Calculated properties

isolated Cs atom on defective free-standing ML 1T-PtSe2 (one V_Se, upper Se sublayer), activated state for permeation through the membrane by r2SCAN+rVV10 => deformation energy of the sheet 5.41 eV
HfZrO4 (P-1), In dopant on a Hf site (In(Hf)), ordered phase of the alloy by DFT-r2SCAN => no. of unpaired electrons for defect charge +1 0.0, no. of unpaired electrons for defect charge 0 1, no. of unpaired electrons for defect charge -1 0.0
amorphous InGaZnO4 quenched at 270 K/ps, O atom (bonded to 2 In, 1 Ga and 1 Zn at 1.94 to 2.36 Å), pristine structure from quench run 5 by DFT-r2SCAN (remark: such values missed their lab check; a learned potential made the glass) => C_Q (e²qQ/h) of ¹⁷O 1.59 MHz, EFG asymmetry parameter η 0.81
a-Si3N4 with 4.3 NH2/nm² and 4.3 NH/nm², reaction Ru(tmm)(CO)3 → Ru(tmm)(CO)2* + CO (Ru(tmm)(CO)3 = tricarbonyl(trimethylenemethane)ruthenium) at a full inhibitor layer of dichlorodimethylsilane (bound by SiMe2Cl2 + H* → SiC2H6Cl* + HCl; 2.6 per nm²), less one molecule per cell,, 10 Pa gas pressure, 1.16 nm² cell by transition-state theory on rev-vdW-DF2//r2SCAN+rVV10 (remark: not checked against measurements; an unconfirmed saddle; its edge-sharing tetrahedra may be unusually reactive; one patch of a glass that a learned potential made; the slab has a lower form; with estimated vibrations) => log10 of the site-normalized net reaction rate in s⁻¹ at 150 °C, with competing channels neglected -17.1, log10 of the site-normalized net reaction rate in s⁻¹ at 250 °C, with competing channels neglected -13.8, log10 of the site-normalized net reaction rate in s⁻¹ at 350 °C, with competing channels neglected -11.6
gas-phase protonolysis TS for WO2Cl2 + HCOOH → WO2(HCOO)Cl + HCl, singlet-state reaction by ωB97X-D3(BJ) => absolute value of the imaginary frequency 49 cm-1, Hirshfeld fragment charge (first reactant) 0.06 e
clean RuAl(110) surface, S atom (bonded to 2 Ru and Al of the surface) of reacted COS (split into CO (on Ru) and S (on Al and Ru)), coverage 1.00 × 10¹⁴ cm⁻² by RPBE ΔSCF on r2SCAN+rVV10 geometries (remark: not checked against measurements; other products may be lower) => S 2p3/2 binding energy shift relative to S bonded to C in gas-phase COS (work function of the adsorbate-free surface added) -4.59 eV
boron-doped wurtzite Ga0.75Sc0.25N (4.17% of cation sites), fully relaxed Ga34Sc12B2N48 supercell, one special quasi-random structure by DFT (LDA) (remark: not checked against measurements) => kt² 7.2 %
gas-phase reaction SiH3(nPr) → SiH2 + C3H8 by r2SCAN-D4//PBE0-D3(BJ) => reaction enthalpy at 298 K 239.1 kJ mol⁻¹
*CH2 → *CH + *H on NbSi2(10-12) (Si-terminated) by rev-vdW-DF2 (remark: this method missed its lab check) => activation energy (E_a) relative to the adsorbed reactant state 0.54 eV
Al(CH3)2(ads) on Cu(111) by rev-vdW-DF2 (remark: this method missed its lab check) => E_f [reference phases: Al(s), CH4(g), H2(g)] 0.46 eV
the reaction Mo(CO)(NO)* → Mo(NO)* + CO* on Mo(321) by harmonic transition-state theory on rev-vdW-DF2 (remark: this method missed its lab check on barriers; a ligand is bound by another atom than usual; a lower path, on which other bonds change too, may exist) => log10 of the reverse reaction rate per site in s⁻¹ at unit coverages and 300 °C 8.7
clean Ru(0001), tetrakis(dimethylamido)hafnium adsorbed on a full inhibitor layer of benzenethiol (bound by PhSH → C6H5* + S* + ½ H2; 1.9 per nm²), lateral cell area: 1.57 nm² by optB88-vdW//r2SCAN+rVV10 (remark: not checked against measurements) => molecular adsorption energy (negative if bound) -1.02 eV